Calculated properties

HSE06 ΔSCF on r²SCAN+rVV10 geometries gives a C atom (in C6H15HfN2; bonded to 3 H and N; one of 2 alike) of the adsorbed product of the step O-Hf(NEtMe)3* → O-Hf(NEtMe)(NMeCHMe)* + HNEtMe (earlier: Hf(NEtMe)4 binds at O-H and loses NEtMe as HNEtMe) on α-cristobalite SiO$_{2}$(101) surface with 4.9 single silanol groups per nm² (coverage 0.61 per nm²) (remark: its lab check passed, but had no case like this; the product may have lower forms) a core-level C 1s binding energy (from the vacuum level of the adsorbate-free surface, calibrated to one measured line) of 290.52 eV.